Relaxed structures from a DFT study of interstitial Cu at the P core of the 30° Shockley partial in InP (F-43m)

They can include metastable forms and reference structures, such as a clean host or a free molecule. Learned potentials proposed many of the starting structures, and made any amorphous part.

The defect in the dipole's cell (CuIn288P288, charge +1), relaxed in r2SCAN:
577
Lattice="22.3452 -20.4671 0.9988 21.172 20.4671 -0.9253 0 0 16.707" pbc="T T T"
P 13.006 9.791 -0.405
In 27.552 7.219 -0.255
P 27.515 9.778 -0.255
In 15.436 10.634 -0.274
In 29.909 10.645 -0.338
P 17.894 6.388 -0.227
P 25.145 6.374 -0.195
In 20.317 7.226 -0.19
P 20.283 9.781 -0.206
In 22.697 10.624 -0.202
P 15.465 13.193 -0.248
P 22.694 13.181 -0.161
In 17.889 14.042 -0.171
In 25.098 14.025 -0.198
In 25.223 3.819 -0.135
P 17.961 16.599 -0.076
P 25.116 16.583 -0.114
In 20.381 17.467 -0.055
In 15.897 0.44 0.025
In 22.948 0.413 0.023
P 13.559 -0.489 0.081
In 27.999 -2.978 0.234
In 13.559 -3.047 0.289
P 30.529 -7.225 0.391
P 32.976 -3.739 0.368
In 11.171 -6.546 0.496
In 32.949 -6.317 0.483
P 11.215 -4.015 0.511
P 8.736 -7.275 0.624
In 6.331 -3.036 0.732
P 6.377 -0.465 0.832
In 35.415 -2.924 0.85
In 4.037 0.463 0.982
P 42.96 -0.442 1.101
In 40.564 0.425 1.169
P 4.398 2.995 1.239
P 35.619 -0.393 1.281
In 6.834 3.842 1.265
P 6.914 6.39 1.416
In 35.926 3.888 1.519
P 10 -0.589 1.562
P 35.969 6.44 1.559
In 9.345 7.218 1.6
P 11.85 2.888 1.722
P 33.522 3.129 1.69
In 31.147 7.288 1.703
P 31.131 9.837 1.732
In 11.795 10.678 1.663
P 14.232 6.367 1.765
P 28.763 6.388 1.828
P 16.649 9.779 1.825
In 26.313 10.625 1.84
In 14.336 3.814 1.857
In 28.829 3.826 1.888
P 21.526 6.376 1.904
In 16.668 7.222 1.852
In 23.94 7.222 1.894
P 23.904 9.78 1.884
In 19.072 10.628 1.881
P 19.087 13.186 1.921
P 26.304 13.185 1.878
In 21.5 14.039 1.937
P 31.265 -0.452 1.979
P 19.187 2.974 1.953
P 26.429 2.97 1.957
In 21.603 3.822 1.968
P 21.558 16.598 2.031
In 23.965 17.462 2.002
P 24.18 -0.442 2.109
In 12.368 0.317 2.134
In 19.36 0.425 2.133
In 26.58 0.416 2.071
P 16.957 -0.43 2.183
Cu 9.833 1.627 2.246
P 19.531 -17.483 2.299
In 21.934 -16.619 2.251
P 22.005 -14.062 2.335
In 24.416 -13.208 2.338
In 21.998 -6.393 2.338
P 21.932 -3.838 2.262
In 17.112 -2.986 2.298
In 24.346 -2.993 2.269
In 33.508 0.663 2.333
In 17.199 -13.194 2.398
P 24.445 -10.652 2.37
P 17.203 -10.639 2.427
In 19.611 -9.795 2.375
In 26.864 -9.805 2.415
P 19.586 -7.239 2.357
P 26.857 -7.248 2.384
In 14.757 -6.409 2.448
P 14.714 -3.848 2.407
P 29.234 -3.837 2.356
In 31.653 -2.949 2.393
In 29.278 -6.393 2.459
In 9.944 -3.084 2.499
P 31.726 -10.68 2.56
In 12.374 -9.816 2.567
P 12.357 -7.26 2.611
P 34.162 -7.217 2.6
In 7.532 -6.437 2.721
In 36.597 -6.396 2.828
P 7.547 -3.872 2.784
P 36.656 -3.838 2.92
In 7.571 0.383 2.878
In 39.102 -3.007 3.019
P 2.973 -0.443 3.101
P 39.369 -0.459 3.238
In 0.579 0.434 3.161
P 8.158 2.922 3.325
In 36.978 0.376 3.35
P 37.099 2.96 3.572
P 10.584 6.354 3.727
In 34.773 7.27 3.665
In 10.683 3.812 3.833
In 32.38 3.988 3.806
P 32.344 6.517 3.796
In 13.019 7.23 3.841
P 13.008 9.795 3.773
In 29.925 10.657 3.832
In 27.558 7.236 3.917
P 27.524 9.794 3.919
In 15.436 10.643 3.904
P 15.454 13.203 3.93
P 15.532 2.961 3.984
P 30.037 2.968 3.964
In 17.967 3.819 4.028
In 25.222 3.822 4.037
P 17.888 6.373 3.952
P 25.153 6.379 3.979
In 20.311 7.221 3.987
P 20.284 9.778 3.971
In 22.699 10.627 3.976
P 22.707 13.187 4.015
In 17.88 14.043 4.011
In 25.115 14.037 3.982
In 30.125 0.389 4.107
P 22.818 2.97 4.064
P 17.94 16.6 4.114
P 25.167 16.601 4.066
In 20.358 17.464 4.128
P 27.734 -0.451 4.197
P 20.589 -0.439 4.207
In 15.695 0.417 4.246
In 22.984 0.418 4.188
P 23.133 -17.476 4.337
In 25.548 -16.609 4.337
In 20.727 -2.991 4.346
In 18.316 -16.628 4.397
P 25.626 -14.055 4.432
In 20.794 -13.209 4.429
P 23.209 -7.244 4.434
In 18.382 -6.398 4.449
P 18.323 -3.843 4.38
P 25.566 -3.847 4.377
In 27.985 -2.993 4.419
P 13.255 -0.451 4.393
P 18.388 -14.065 4.473
In 28.045 -13.205 4.496
P 20.813 -10.649 4.462
P 28.091 -10.647 4.515
In 16.002 -9.802 4.526
In 23.226 -9.8 4.455
P 15.978 -7.248 4.519
In 25.629 -6.402 4.461
P 32.99 -3.728 4.542
In 13.49 -3.007 4.483
P 13.601 -10.651 4.622
In 30.516 -9.79 4.629
P 30.533 -7.221 4.567
In 11.113 -6.358 4.672
In 32.953 -6.309 4.659
P 11.059 -3.753 4.693
P 8.732 -7.253 4.799
In 6.407 -3.041 4.925
In 35.456 -2.967 5.021
P 6.677 -0.473 5.082
In 33.595 0.655 5.131
In 4.241 0.428 5.161
P 42.88 -0.444 5.292
In 40.489 0.428 5.371
P 4.463 2.98 5.4
P 35.841 -0.47 5.484
In 6.9 3.817 5.492
P 6.94 6.376 5.573
In 35.952 3.897 5.678
P 35.977 6.446 5.741
In 9.362 7.224 5.802
In 11.797 10.682 5.842
P 33.565 3.106 5.863
In 31.14 7.297 5.902
P 31.127 9.843 5.913
P 11.871 2.891 5.965
In 28.817 3.831 6.03
P 14.237 6.366 5.951
P 28.757 6.391 6
In 16.668 7.223 6.03
P 16.651 9.781 5.999
In 26.31 10.615 6.017
P 19.195 2.973 6.129
P 26.42 2.97 6.13
In 14.305 3.808 6.054
In 21.609 3.821 6.144
P 21.528 6.375 6.079
In 23.941 7.219 6.067
P 23.901 9.775 6.06
In 19.074 10.627 6.057
P 19.091 13.185 6.093
P 26.296 13.172 6.061
In 21.505 14.041 6.109
P 31.472 -0.38 6.181
P 21.564 16.6 6.197
In 23.97 17.47 6.168
P 16.985 -0.443 6.291
P 24.152 -0.447 6.301
In 19.379 0.424 6.271
In 26.543 0.416 6.271
In 21.92 -16.615 6.429
P 21.929 -3.841 6.448
P 19.513 -17.48 6.476
P 21.999 -14.058 6.512
In 24.41 -13.197 6.517
P 24.446 -10.642 6.546
P 19.584 -7.238 6.543
In 21.996 -6.395 6.52
P 14.718 -3.865 6.542
P 29.261 -3.814 6.529
In 17.111 -2.997 6.457
In 24.342 -2.996 6.451
In 17.206 -13.19 6.575
P 17.204 -10.635 6.612
In 19.611 -9.794 6.556
In 26.867 -9.795 6.595
P 26.867 -7.237 6.56
In 14.762 -6.421 6.608
In 29.29 -6.375 6.635
In 31.682 -2.904 6.569
In 12.101 0.393 6.571
P 31.729 -10.677 6.736
In 12.374 -9.824 6.703
P 12.359 -7.271 6.699
P 34.161 -7.215 6.777
In 7.525 -6.462 6.913
In 9.925 -3.108 6.924
In 36.595 -6.398 7.019
P 7.528 -3.912 7.009
P 36.644 -3.842 7.128
In 39.082 -2.991 7.208
P 2.983 -0.433 7.211
In 0.59 0.438 7.285
In 7.686 0.454 7.27
P 39.309 -0.44 7.462
In 36.917 0.456 7.606
P 8.11 2.967 7.59
P 9.933 -0.633 7.748
P 37.099 3.011 7.762
In 34.76 7.282 7.841
P 10.581 6.332 7.911
P 13.008 9.796 7.95
In 10.576 3.76 7.97
In 32.366 3.904 7.954
P 32.352 6.459 7.962
In 13.004 7.228 8.017
In 29.908 10.637 8.015
P 29.999 3.002 8.129
P 17.9 6.389 8.129
In 27.551 7.216 8.098
P 20.286 9.783 8.148
P 27.513 9.773 8.098
In 15.438 10.636 8.081
P 15.466 13.195 8.106
In 30.18 0.454 8.211
P 15.57 2.975 8.155
P 22.815 2.966 8.245
In 17.984 3.84 8.203
In 25.222 3.817 8.218
P 25.144 6.372 8.158
In 20.321 7.229 8.163
In 22.7 10.627 8.152
P 22.697 13.184 8.193
In 17.889 14.044 8.184
In 25.102 14.03 8.159
P 25.127 16.587 8.244
P 27.787 -0.434 8.343
P 17.96 16.601 8.278
In 20.38 17.469 8.302
P 20.544 -0.435 8.394
In 15.869 0.441 8.389
In 22.949 0.413 8.377
P 23.144 -17.474 8.497
In 25.565 -16.611 8.493
In 20.709 -2.987 8.524
P 13.53 -0.483 8.49
In 18.328 -16.618 8.582
P 25.633 -14.057 8.595
In 20.797 -13.205 8.609
P 20.819 -10.647 8.639
In 23.231 -9.797 8.634
P 23.217 -7.241 8.611
In 18.367 -6.394 8.629
In 25.635 -6.394 8.636
P 18.301 -3.836 8.561
P 25.58 -3.839 8.551
In 13.552 -3.041 8.649
In 27.999 -2.978 8.588
P 18.392 -14.058 8.653
In 28.059 -13.221 8.663
P 28.094 -10.658 8.686
In 15.986 -9.799 8.706
P 15.958 -7.241 8.702
P 30.529 -7.224 8.745
P 32.975 -3.738 8.722
P 13.574 -10.626 8.8
In 30.516 -9.793 8.806
In 11.177 -6.572 8.842
In 32.949 -6.316 8.837
P 11.228 -4.053 8.852
P 8.738 -7.286 8.979
In 6.341 -3.013 9.1
In 35.415 -2.923 9.204
P 6.387 -0.447 9.244
In 4.054 0.473 9.356
P 42.954 -0.441 9.46
In 40.56 0.426 9.524
P 35.618 -0.392 9.634
P 4.409 3.006 9.596
In 6.854 3.842 9.662
P 6.924 6.395 9.771
In 35.925 3.889 9.873
P 35.967 6.442 9.914
P 9.979 -0.637 9.991
P 33.521 3.13 10.044
In 9.359 7.219 9.972
In 11.796 10.681 10.019
P 11.905 2.923 10.082
P 14.25 6.388 10.12
In 31.146 7.285 10.057
P 31.131 9.832 10.087
In 14.315 3.834 10.205
In 28.828 3.825 10.242
P 28.763 6.386 10.182
In 16.677 7.234 10.207
In 23.94 7.222 10.247
P 16.656 9.789 10.179
P 23.905 9.779 10.237
In 19.077 10.635 10.236
In 26.312 10.623 10.194
P 26.305 13.181 10.231
P 31.264 -0.452 10.333
P 19.192 2.975 10.31
P 26.429 2.969 10.311
In 21.606 3.822 10.323
P 21.528 6.377 10.258
P 19.091 13.192 10.275
In 21.505 14.044 10.291
In 26.581 0.415 10.424
P 21.563 16.602 10.384
In 23.971 17.466 10.357
P 16.957 -0.43 10.535
P 24.181 -0.443 10.462
In 12.252 0.409 10.49
In 19.358 0.426 10.486
In 21.936 -16.617 10.6
P 21.933 -3.839 10.616
In 24.347 -2.993 10.623
P 19.531 -17.482 10.651
P 22.006 -14.061 10.687
In 24.419 -13.209 10.692
P 24.446 -10.652 10.723
In 19.61 -9.796 10.729
P 19.586 -7.24 10.712
P 26.858 -7.249 10.736
In 21.998 -6.394 10.692
P 29.233 -3.836 10.709
In 17.109 -2.984 10.652
In 31.653 -2.948 10.747
In 33.508 0.663 10.687
In 17.199 -13.194 10.752
P 17.202 -10.639 10.781
In 26.865 -9.806 10.766
In 14.755 -6.409 10.802
In 29.278 -6.391 10.813
P 14.714 -3.85 10.762
In 9.963 -3.105 10.833
P 31.728 -10.678 10.914
In 12.375 -9.822 10.922
P 12.359 -7.27 10.965
P 34.163 -7.214 10.954
In 7.532 -6.44 11.073
P 7.561 -3.886 11.134
In 36.598 -6.394 11.182
In 7.826 0.429 11.164
P 36.656 -3.837 11.274
In 39.101 -3.006 11.373
P 2.968 -0.44 11.457
In 0.579 0.437 11.517
P 39.366 -0.458 11.593
In 36.976 0.377 11.704
P 8.14 2.931 11.724
P 37.098 2.961 11.925
In 34.773 7.272 12.021
In 10.593 3.738 12.095
P 10.587 6.317 12.078
P 13.007 9.792 12.126
In 32.38 3.988 12.161
P 32.344 6.517 12.151
In 13.005 7.223 12.186
In 29.925 10.654 12.186
P 15.536 2.972 12.327
P 30.037 2.969 12.318
P 17.893 6.377 12.306
P 25.153 6.379 12.333
In 20.314 7.224 12.341
In 27.558 7.235 12.271
P 20.288 9.781 12.324
P 27.524 9.792 12.273
In 15.434 10.642 12.256
In 22.702 10.632 12.329
P 15.454 13.203 12.283
In 25.122 14.047 12.332
P 22.818 2.97 12.42
In 17.965 3.822 12.382
In 25.222 3.822 12.392
P 22.714 13.192 12.368
In 17.879 14.044 12.365
P 25.188 16.611 12.415
In 22.985 0.419 12.541
In 30.124 0.389 12.461
P 17.94 16.6 12.467
In 20.358 17.463 12.48
P 27.734 -0.451 12.551
P 20.591 -0.439 12.557
In 15.679 0.428 12.584
P 23.129 -17.473 12.688
In 18.316 -16.628 12.748
In 25.545 -16.608 12.689
P 18.323 -3.843 12.732
P 25.567 -3.847 12.73
In 20.726 -2.991 12.699
P 13.241 -0.438 12.705
P 18.389 -14.065 12.827
P 25.628 -14.053 12.784
In 20.795 -13.209 12.782
In 28.049 -13.202 12.85
P 20.814 -10.65 12.815
In 23.227 -9.801 12.808
P 23.21 -7.244 12.788
In 18.381 -6.398 12.803
In 25.629 -6.402 12.813
In 13.482 -2.993 12.827
In 27.986 -2.992 12.772
P 28.092 -10.644 12.868
In 16.002 -9.802 12.881
P 15.978 -7.249 12.873
P 30.533 -7.218 12.921
P 32.99 -3.727 12.896
P 13.6 -10.649 12.982
In 30.517 -9.788 12.981
In 11.116 -6.364 13.026
In 32.953 -6.308 13.013
P 11.063 -3.769 13.04
P 8.734 -7.257 13.151
In 6.428 -3.002 13.259
In 35.456 -2.967 13.375
P 6.731 -0.44 13.351
In 4.285 0.429 13.487
In 33.595 0.656 13.486
P 42.877 -0.444 13.644
In 40.487 0.429 13.726
P 35.84 -0.47 13.838
P 4.441 2.982 13.76
In 6.873 3.822 13.795
P 6.931 6.381 13.932
In 35.953 3.897 14.031
P 35.978 6.447 14.096
In 9.358 7.218 14.128
P 33.566 3.107 14.217
In 11.796 10.68 14.192
P 11.851 2.901 14.271
P 14.235 6.369 14.297
In 31.14 7.299 14.257
P 31.127 9.845 14.269
In 14.284 3.81 14.381
In 28.817 3.832 14.384
P 21.528 6.376 14.434
P 28.758 6.393 14.354
In 16.665 7.224 14.379
In 23.941 7.22 14.421
P 16.65 9.781 14.351
P 23.903 9.776 14.414
In 19.073 10.628 14.409
In 26.311 10.618 14.37
P 19.092 13.185 14.446
P 26.299 13.175 14.413
P 31.472 -0.38 14.535
P 19.192 2.975 14.484
P 26.42 2.97 14.485
In 21.607 3.822 14.499
In 21.506 14.041 14.46
P 21.567 16.6 14.547
In 23.974 17.472 14.508
P 16.987 -0.44 14.624
In 19.381 0.425 14.618
In 26.543 0.416 14.626
P 24.152 -0.447 14.655
P 19.511 -17.48 14.829
In 21.917 -16.614 14.78
P 21.929 -3.841 14.801
In 17.111 -2.993 14.807
In 24.342 -2.996 14.804
P 21.999 -14.058 14.865
In 17.207 -13.19 14.928
In 24.41 -13.198 14.869
P 24.446 -10.642 14.9
In 19.612 -9.794 14.91
In 26.867 -9.794 14.947
P 19.584 -7.238 14.896
P 26.867 -7.235 14.914
In 21.996 -6.396 14.873
P 14.716 -3.862 14.884
P 29.261 -3.814 14.883
In 31.682 -2.904 14.923
In 12.121 0.417 14.875
P 17.205 -10.635 14.966
In 14.761 -6.418 14.959
In 29.29 -6.374 14.989
P 31.729 -10.68 15.087
In 12.373 -9.816 15.063
P 12.356 -7.261 15.064
P 34.161 -7.216 15.13
In 7.527 -6.455 15.258
P 7.532 -3.903 15.349
In 9.93 -3.101 15.26
In 36.595 -6.399 15.372
P 36.644 -3.843 15.482
P 2.995 -0.432 15.534
In 39.082 -2.992 15.562
In 0.598 0.436 15.63
In 7.697 0.452 15.565
P 39.309 -0.441 15.816
P 8.087 2.969 15.915
P 9.962 -0.608 16.037
In 36.917 0.455 15.96
P 37.1 3.01 16.116
In 34.761 7.283 16.195
In 10.549 3.771 16.261
In 32.366 3.905 16.308
P 10.574 6.337 16.254
P 32.353 6.46 16.316
In 13 7.223 16.36
P 15.552 2.97 16.494
P 30 3.003 16.483
In 30.18 0.455 16.565
P 22.815 2.966 16.598
In 17.974 3.839 16.554
P 20.542 -0.434 16.746
P 27.787 -0.434 16.697
In 25.55 -16.612 16.843
P 23.134 -17.476 16.853
In 18.329 -16.618 16.937
P 25.628 -14.058 16.95
P 18.3 -3.835 16.912
P 25.58 -3.838 16.905
In 20.709 -2.987 16.876
P 18.393 -14.058 17.007
In 20.798 -13.205 16.963
In 28.052 -13.216 17.012
P 28.091 -10.655 17.042
P 20.82 -10.648 16.993
In 23.231 -9.797 16.988
P 23.218 -7.241 16.965
In 18.368 -6.393 16.981
In 25.635 -6.394 16.99
In 15.987 -9.797 17.059
P 15.958 -7.239 17.054
P 13.575 -10.625 17.156
In 30.515 -9.795 17.155
